Calculated properties

Compound & Space group & Case & Functional & Result \\
\hline
tetragonal C$_4$H$_{12}$Cl$_2$CuN$_{20}$ & P4nc, tetragonal & - & r2SCAN+D3(BJ) & net spin moment 0.03 μB per atom \\
WMoAs2Br2 & P3m1 & +1% biaxial strain in the (0001) plane & rev-vdW-DF2 & conduction-band effective mass 0.49 m0 \\